First-principles data

According to HSE06 on r2SCAN geometries, an O atom (neighbours Ga at 1.82 Å (which has 4 O), Zn at 2.04 Å (4 O), In at 2.15 Å (5 O); 4.0 Å from the defect) at an O vacancy (charge 0; the missing O was bonded to 2 In and 1 Zn; nearest metals Zn at 1.6 Å, In at 1.9 Å, In at 1.9 Å, Ga at 3.3 Å and Zn at 3.6 Å) in amorphous phase of InGaZnO4 (3 K/ps quench) (remark: such values missed their lab check; a learned potential made the glass) has a nuclear quadrupole coupling constant C_Q of ¹⁷O of 3.87 MHz and a quadrupolar asymmetry parameter η_Q of 0.64.
At the PBEsol + Boltzmann transport with a constant mean free path level, B19 MoIr (r2SCAN-relaxed structure, b < a < c) (remark: the same calculation in r2SCAN missed its lab check) shows a Hall carrier density at 295 K from the absolute value of the average Hall coefficient of 4.46 ×10²² cm⁻³ and a Hall mobility per nanometre of carrier mean free path (T = 295 K) of 2.05 cm²/Vs.
According to optB88-vdW//rev-vdW-DF2, cyclo[CH(O)CH2CH2CHCHCH2CH2CH]* + O* → cyclo[CCH(O)CH2CH2CHCHCH2CH2]* + OH* on Ir(111) (remark: not checked against measurements) has a reaction energy at infinite separation of the adsorbed species of -0.16 eV.
According to harmonic transition-state theory on rev-vdW-DF2, the reaction Ni(tmeda)(CH3)Cl* → Ni(tmeda)Cl* + CH3* on Al/Ni-terminated NiAl(110) (tmeda: tetramethylethylenediamine) (remark: this method missed its lab check on barriers; a bond is so stretched that an adsorbate may be little more than its pieces; the saddle has no imaginary mode on a rigid slab) has a log10 of the forward rate coefficient in s⁻¹ at 200 °C of 12.2, a log10 of the forward rate coefficient in s⁻¹ at 300 °C of 12.3 and a log10 of the forward rate coefficient in s⁻¹ at 400 °C of 12.5.
According to ωB97M-V//ωB97X-D3(BJ), the gas-phase reaction e + SiOClBr → SiOBr + Cl⁺ + 2e (remark: not checked against measurements) has a 0 K thermochemical threshold energy of 17.26 eV.
At the CCSD(T)//ωB97X-D3(BJ) level, the loss of N2 from Ru(CO)3(N2) to give Ru(CO)3 in the gas phase (remark: not checked against measurements; some of this molecule's thresholds have a large triples correction) shows a bond strength (BDE, 0 K) of 0.87 eV.
According to r2SCAN with HSE06 band edges, As on P's site in zinc-blende BP (F-43m) (in the growth that favours it most, with chemical potentials relative to the elements of 0 eV for As and -0.7 eV for P) (remark: not checked against measurements) has a defect formation energy of the 0 charge state for E_F at the valence band edge of 0.17 eV and a formation energy with the Fermi level at midgap of 0.17 eV.
According to PBE0-D3(BJ)/SMD//B3LYP-D4 with no outer waters, the aqueous conversion of [Pb(NO3)(H2O)4]⁺ (roughly square pyramidal, singlet, ligand bound by 1 O) to [Pb(NO3)(H2O)2]⁺ (pyramidal, with the ion at the apex, singlet, ligand bound by 2 O) (balanced by liquid water; ligand, in any protonation state: nitrate) (remark: not checked against measurements) has a change in standard Gibbs free energy at 25 °C of -11.7 kJ/mol.
At the ωB97M-V without VV10//ωB97X-D3(BJ) level, gaseous OEt (name: ethoxyl radical) (remark: not checked against measurements; a structure keeps a stray imaginary mode) shows an electronic contribution to the mean static polarizability of 4.85 Å³.
At the r2SCAN level, a Ga atom (with a share of the trapped electrons; neighbours O at 1.88, 1.90 and 1.96 Å; nearest metal Ga at 2.43 Å; 3.1 Å from the defect) at interstitial H (charge -1; as a hydroxyl; nearest metals Ga at 2.4 Å, In at 2.6 Å, Ga at 2.9 Å, Ga at 3.0 Å and Ga at 3.1 Å) in amorphous indium gallium oxide with an atomic In:Ga ratio of 1:1 (remark: not checked against measurements; a learned potential made the glass; metals trap two of the electrons, and in HSE06 such forms are almost never as stable as charge +1; includes a lasting rearrangement of the glass; without the cell's charged background, about 0.2 eV higher per unit of positive charge; with the core hole its sign may differ) shows an initial-state gallium 1s core-electron binding energy minus its mean value in the film without defects of 0.00 eV and a Ga 1s binding energy shift in the initial-state approximation, relative to the same atom without the defect of -0.17 eV.
According to LDA, a periodically repeated stack of (001)-oriented TiO2 and SnO2 layers on a common anatase lattice (period: 3 + 1 cation planes, stress: zero, space group: P-4m2) (remark: not checked against measurements) has a calculated E_g of 2.12 eV.
According to a collision-limit estimate on ωB97M(2)//PBE0-D3(BJ), the gas-phase reaction Ba(NMe2)2 → Ba(NMe2) + NMe2 (remark: not checked against measurements) has a log10 of an upper bound on the high-pressure rate constant in s⁻¹ at 200 °C of -8.9, a log10 of an upper bound on the high-pressure rate constant in s⁻¹ at 300 °C of -4.0 and a log10 of an upper bound on the high-pressure rate constant in s⁻¹ at 400 °C of -0.6.
At the PBE0-D3(BJ)//ωB97X-D3(BJ) level, the gas-phase dissociation SiOF(OH) → SiO(OH) + F (remark: not checked against measurements) shows a bond strength (BDE, 0 K) of 6.09 eV.
At the PBEsol level, HfO2:Si (Pca2₁, Si on 3.12% of cation sites) (mechanically free, single Hf31SiO64 SQS, monodomain, long axis as 1, polarization as 3, sign of P taken from the fluorite reference) (remark: not checked against measurements) shows a piezoelectric coefficient e33 of -1.47 C m⁻², a piezoelectric coefficient e31 of -1.99 C m⁻², a piezoelectric coefficient e32 of -1.50 C m⁻², a piezoelectric coefficient e15 of -0.41 C m⁻² and a piezoelectric coefficient e24 of 0.81 C m⁻².
According to r2SCAN-D4//ωB97X-D3(BJ), the gas-phase ion-pair formation e⁻ + WO2H(OiPr) → WO2H⁻ + OiPr⁺ (rearranged) + e⁻ (remark: not checked against measurements; a ground state's spin is unsure) has a 0 K thermochemical threshold energy of 8.69 eV.
At the RPBE + transition-state theory with a kT/h prefactor level, a Ge dangling bond (backed by three O) near the interface of GeO2 on Ge(001) (3.7 Å into the amorphous GeO2 from interface 2, total charge 0, reaction: Ge-H + H2O → Ge-OH + H2) (remark: one path at one site in one model; not checked against measurements) shows a log10 of the forward rate constant (s⁻¹) from the ZPE-corrected barrier at 125 °C of -18.0 and a log10 of the forward rate constant (s⁻¹) from the ZPE-corrected barrier at 400 °C of -5.1.